Computed values

Q: What does PBEsol ΔSCF on r²SCAN+rVV10 geometries give for an N atom (bonded to N and O) of intact adsorbed N2O on hydroxylated monoclinic HfO<sub>2</sub>(-111) surface (2.3 terminal OH/nm², 2.3 bridging OH/nm²) (at a coverage of 0.76/nm²) (remark: its lab check passed, but had no case like this; less sure, as electrons probably drifted into a level that the hole pulls down)?
A: The N 1s core-electron binding energy (CEBE) from the adsorbate-free substrate's vacuum level on a scale anchored to one measured line is 410.45 eV.

Task: estimate the HSE06 ΔSCF on r²SCAN+rVV10 geometries result for an N atom (bonded to 3 C; one of 2 alike) of intact adsorbed 1,3-dimethylimidazol-2-ylidene on amorphous SiO<sub>2</sub> after drying, with 1.4 free OH/nm² and exposed, strained Si centers (at a coverage of 0.69/nm²) (remark: its lab check passed, but had no case like this; one small patch, and a learned potential made the glass; the surface is metastable, as it has a lower form).
Answer: N 1s core-electron binding energy (CEBE) from the adsorbate-free substrate's vacuum level on a scale anchored to one measured line 407.58 eV